Simulation summary

PET-OMat-S (machine-learned potential) gives Sr5Se4Te (Immm) (+3.6% uniaxial strain along [001], other dimensions held) an energy relative to the unstrained cell of 8.640 meV/atom and a uniaxial stress, positive in tension of 2.284 GPa. r2SCAN predicts that Sc2Se2Te (Immm) (+1.5% biaxial strain in the (100) plane, other dimensions held) has an energy relative to the unstrained cell of 4.181 meV/atom and a mean in-plane stress, positive in tension of 1.693 GPa.